Simulation summary

compound  case  functional  remark  result
hexagonal gallium nitride  Mg_{Ga}, charge 0, spin 1/2, about C1 symmetry, nucleus: Mg with 4 N at 2.03 to 2.05 Å, part of the defect, 2.05 Å from the atom with the most spin  PBEsol on HSE06 geometries  may not be the lowest state of this charge; the cell is far too small for this state; not a gapped ground state in this method; the isotropic part lacks core polarization  A_iso(²⁵Mg) 0.99 MHz; anisotropic ²⁵Mg hyperfine coupling constant b (A∥ = a + 2b) -0.11 MHz
the reaction cyclo[C(CC)CCHCHCHCH]* → cyclo[CCCHCHCHCH]* + C2* on Mo(111)  -  optB88-vdW//rev-vdW-DF2  the same calculation in rev-vdW-DF2 missed its lab check  Ea from the adsorbed reactant 0.77 eV
Si27C18O45H54 supercell representing low-k OSG (SiCOH) with 2 terminal methyls per 3 Si  one H2 molecule, at one cell's lowest site, centred 3.07 Å from the nearest atom of the undisturbed glass, closest contact H to O 2.88 Å  rev-vdW-DF2 on r2SCAN+rVV10 geometries  not checked against measurements; the glass is a bond-switching model  gas insertion energy E_ins (w.r.t. the free gas, negative for binding) -0.14 eV
surface reaction SiBrCl(a) → SiCl(a) + Br(a) on the Si termination of hexagonal MoSi2(10-11)  -  r2SCAN+rVV10//rev-vdW-DF2  not checked against measurements; the surface itself rearranges  energy of reaction with all species adsorbed separately -0.66 eV